SnGe [P63/mmc] | r2SCAN meta-GGA (remark: doubtful) | energy relative to the Amm2 structure 19.26 meV/atom
SrSnS2 [Pmc21] | AM05 | energy relative to the Amm2 structure -19.04 meV/atom